CO2 adsorbed on Mo(111) / r2SCAN+rVV10//rev-vdW-DF2 (remark: the same calculation in rev-vdW-DF2 missed its lab check) / adsorption energy ΔE_ads (exothermic negative): -2.23 eV / formation energy relative to H2O(g), CH4(g) and H2(g): 0.09 eV